TaRh (space group No. 129) by r2SCAN -> resistivity times mean free path, ρλ (in the basal plane) 6.784 10⁻¹⁶ Ω m², resistivity times mean free path, ρλ (along c) 15.91 10⁻¹⁶ Ω m²
Sc<sub>2</sub>TeSe (space group No. 187) by r2SCAN -> resistivity times mean free path, ρλ (in the basal plane) 27.00 10⁻¹⁶ Ω m², resistivity times mean free path, ρλ (along c) 18.89 10⁻¹⁶ Ω m²
YNbN<sub>2</sub> (space group No. 166) by LDA -> resistivity times mean free path, ρλ (in the basal plane) 8.949 10⁻¹⁶ Ω m², resistivity times mean free path, ρλ (along c) 16.13 10⁻¹⁶ Ω m²
PtRhAl<sub>2</sub> (space group No. 119) by r2SCAN -> resistivity times mean free path, ρλ (in the basal plane) 9.904 10⁻¹⁶ Ω m², resistivity times mean free path, ρλ (along c) 13.45 10⁻¹⁶ Ω m²
Ti<sub>2</sub>Sn (space group No. 139) by r2SCAN -> resistivity times mean free path, ρλ (in the basal plane) 20.26 10⁻¹⁶ Ω m², resistivity times mean free path, ρλ (along c) 12.27 10⁻¹⁶ Ω m²
YTiRuAg (space group No. 99), on the lattice of YScRuAg by r2SCAN -> resistivity times mean free path, ρλ (in the basal plane) 13.32 10⁻¹⁶ Ω m², resistivity times mean free path, ρλ (along c) 14.79 10⁻¹⁶ Ω m²
LiZrSe<sub>2</sub> (space group No. 164) by r2SCAN -> resistivity times mean free path, ρλ (in the basal plane) 12.54 10⁻¹⁶ Ω m², resistivity times mean free path, ρλ (along c) 94.79 10⁻¹⁶ Ω m²
TaPd3 (space group I4/mmm), on the lattice of TaNi3 by r2SCAN -> resistivity times mean free path, ρλ (in the basal plane) 12.11 10⁻¹⁶ Ω m², resistivity times mean free path, ρλ (along c) 15.33 10⁻¹⁶ Ω m²
LaCu<sub>3</sub>Si (space group No. 99) by PBEsol -> resistivity times mean free path, ρλ (in the basal plane) 14.36 10⁻¹⁶ Ω m², resistivity times mean free path, ρλ (along c) 9.497 10⁻¹⁶ Ω m², Poisson's ratio (Hill average) 0.329, longitudinal speed of sound in a polycrystal 4.762 km/s, transverse speed of sound in a polycrystal 2.403 km/s, elastic Debye temperature 313.6 K
NiAu<sub>2</sub>Zn (space group No. 119) by BEEF-vdW -> resistivity times mean free path, ρλ (in the basal plane) 14.22 10⁻¹⁶ Ω m², resistivity times mean free path, ρλ (along c) 7.459 10⁻¹⁶ Ω m²
MoAl (space group No. 129) by PBEsol -> resistivity times mean free path, ρλ (in the basal plane) 10.83 10⁻¹⁶ Ω m², resistivity times mean free path, ρλ (along c) 19.04 10⁻¹⁶ Ω m²
MoTaNb<sub>2</sub>C<sub>2</sub> (space group No. 156) by PBEsol -> resistivity times mean free path, ρλ (in the basal plane) 16.01 10⁻¹⁶ Ω m², resistivity times mean free path, ρλ (along c) 14.99 10⁻¹⁶ Ω m², Poisson's ratio (Hill average) 0.287, longitudinal speed of sound in a polycrystal 6.480 km/s, transverse speed of sound in a polycrystal 3.541 km/s, elastic Debye temperature 495.4 K
ZrPd<sub>2</sub>P<sub>2</sub> (space group No. 164) by PBEsol -> resistivity times mean free path, ρλ (in the basal plane) 9.636 10⁻¹⁶ Ω m², resistivity times mean free path, ρλ (along c) 7.894 10⁻¹⁶ Ω m², Poisson's ratio (Hill average) 0.335, longitudinal speed of sound in a polycrystal 5.684 km/s, transverse speed of sound in a polycrystal 2.829 km/s, elastic Debye temperature 374.1 K
HfAu<sub>2</sub>Mg (space group No. 123) by PBEsol -> resistivity times mean free path, ρλ (in the basal plane) 7.451 10⁻¹⁶ Ω m², resistivity times mean free path, ρλ (along c) 12.16 10⁻¹⁶ Ω m²
fcc Ir, -1.5% uniaxial strain along [111] by MGGAC -> resistivity times mean free path, ρλ (in the basal plane) 3.756 10⁻¹⁶ Ω m², resistivity times mean free path, ρλ (along c) 3.869 10⁻¹⁶ Ω m²
Ti2PtCuAl2 (space group P-6m2) by PBEsol -> resistivity times mean free path, ρλ (in the basal plane) 24.23 10⁻¹⁶ Ω m², resistivity times mean free path, ρλ (along c) 4.635 10⁻¹⁶ Ω m², Poisson's ratio (Hill average) 0.324, longitudinal speed of sound in a polycrystal 5.507 km/s, transverse speed of sound in a polycrystal 2.811 km/s, elastic Debye temperature 382.8 K
Ru3Rh2Ag (space group P3m1) by PBEsol -> resistivity times mean free path, ρλ (in the basal plane) 4.321 10⁻¹⁶ Ω m², resistivity times mean free path, ρλ (along c) 12.20 10⁻¹⁶ Ω m², Poisson's ratio (Hill average) 0.284, longitudinal speed of sound in a polycrystal 6.030 km/s, transverse speed of sound in a polycrystal 3.313 km/s, elastic Debye temperature 457.3 K
Sc2HfN3 (space group P-3m1) by PBEsol -> resistivity times mean free path, ρλ (in the basal plane) 12.93 10⁻¹⁶ Ω m², Poisson's ratio (Hill average) 0.193, longitudinal speed of sound in a polycrystal 7.862 km/s, transverse speed of sound in a polycrystal 4.849 km/s, elastic Debye temperature 711.7 K
Ti<sub>2</sub>NbMg (space group No. 123) by r2SCAN -> resistivity times mean free path, ρλ (in the basal plane) 8.958 10⁻¹⁶ Ω m², resistivity times mean free path, ρλ (along c) 13.97 10⁻¹⁶ Ω m²
La<sub>3</sub>Au (space group No. 123) by r2SCAN -> resistivity times mean free path, ρλ (in the basal plane) 9.958 10⁻¹⁶ Ω m², resistivity times mean free path, ρλ (along c) 13.59 10⁻¹⁶ Ω m²
ScNbIn (space group I4mm) by PBEsol -> resistivity times mean free path, ρλ (in the basal plane) 10.40 10⁻¹⁶ Ω m², resistivity times mean free path, ρλ (along c) 36.17 10⁻¹⁶ Ω m²
LuTiN<sub>2</sub> (space group No. 166) by r2SCAN -> resistivity times mean free path, ρλ (in the basal plane) 11.09 10⁻¹⁶ Ω m², resistivity times mean free path, ρλ (along c) 9.794 10⁻¹⁶ Ω m²
Ba<sub>2</sub>SrZn<sub>2</sub> (space group No. 164) by PBEsol -> resistivity times mean free path, ρλ (in the basal plane) 17.50 10⁻¹⁶ Ω m², resistivity times mean free path, ρλ (along c) 16.16 10⁻¹⁶ Ω m², Poisson's ratio (Hill average) 0.269, longitudinal speed of sound in a polycrystal 2.579 km/s, transverse speed of sound in a polycrystal 1.450 km/s, elastic Debye temperature 145.4 K
VPdS2 (space group R-3m) by AM05 -> resistivity times mean free path, ρλ (in the basal plane) 17.22 10⁻¹⁶ Ω m², resistivity times mean free path, ρλ (along c) 91.77 10⁻¹⁶ Ω m²